Calculated properties

* m-HfO2(001), bare and reconstructed, then with O replaced by 2 Br at 0.9 per nm², recoil ejection of Br from the surface, Br atom 0.69 Å below the topmost atom, with 3 Br-Hf bonds to the surface, 6.328 eV recoil along the outward surface normal, 1.06 nm² cell, 0 K, single trajectory: r²SCAN molecular dynamics ΔE_pot(t = 136.81 fs) 5.08 eV
* Si0.5Ge0.5 (100) (2×1) dimer-reconstructed surface, one H per dimer atom, with 1.6 extra O/nm², recoil ejection of SiH from the surface, single trajectory, 11.69 eV kick to the whole SiH group along the outward normal (2 Si-Ge and 1 Si-O surface bonds, Si 1.36 Å below the topmost atom), 1.22 nm² surface cell at 0 K: r²SCAN molecular dynamics ΔE_pot(t = 6.11 fs) 1.20 eV, ΔE_pot(t = 12.92 fs) 3.71 eV, ΔE_pot(t = 19.96 fs) 5.29 eV, ΔE_pot(t = 30.08 fs) 6.25 eV, ΔE_pot(t = 42.14 fs) 7.21 eV, ΔE_pot(t = 56.86 fs) 7.77 eV
* amorphous SiO2 with 1.4 free OH per nm², one impact of a neutral 25 eV Kr atom, incident along the normal, aimed at a point 0.1 Å from the highest Si atom, on a line that passes 1.28 Å from O at the top and 1.96 Å from H 0.1 Å above the top, slab at 0 K, depths below the host's highest atom, negative above it: r²SCAN molecular dynamics (remark: the total energy wasn't well conserved; one trajectory, not a mean; a learned potential made the glass) ΔE_pot(t = 121.3 fs) 13.77 eV, ΔE_pot(t = 161.8 fs) 14.44 eV, ΔE_pot(t = 203.2 fs) 13.93 eV, ΔE_pot(t = 284 fs) 11.48 eV, ΔE_pot(t = 324.5 fs) 10.34 eV, ΔE_pot(t = 365 fs) 10.28 eV
* Cl-covered W(110) (7.1 Cl nm⁻², added to the bare surface), one impact of a neutral 25 eV Ar atom, incident along the normal, aimed at a point 0.1 Å from the highest atom, which is Cl, on a line that passes 0.08 Å from Cl 1.9 Å above the top and 1.30 Å from W 0.1 Å below the top, slab at 0 K, depths below the host's highest atom, negative above it: r²SCAN molecular dynamics (remark: one trajectory, not a mean) ΔE_pot(t = 1.2 fs) -0.01 eV, ΔE_pot(t = 7.1 fs) 0.09 eV, ΔE_pot(t = 13.1 fs) 1.20 eV, ΔE_pot(t = 19.4 fs) 7.26 eV, ΔE_pot(t = 24.2 fs) 12.53 eV, ΔE_pot(t = 36 fs) 13.88 eV
* fluorinated (0001) surface of α-Al2O3, with 5.1 terminal and 5.1 bridging F per nm², recoil ejection of AlF2 from the surface, 14.82 eV recoil along the outward surface normal applied to AlF2 as a unit, bridging ligands included, 2 Al-O and 2 F-Al surface bonds, Al 1.61 Å beneath the topmost atom, 1.37 nm² supercell, T = 0 K, single MD trajectory: r²SCAN molecular dynamics ΔE_pot(t = 8.11 fs) 1.82 eV, ΔE_pot(t = 16.72 fs) 4.63 eV, ΔE_pot(t = 27.32 fs) 7.05 eV, ΔE_pot(t = 40.53 fs) 8.63 eV, ΔE_pot(t = 54.21 fs) 9.68 eV, ΔE_pot(t = 72.61 fs) 10.73 eV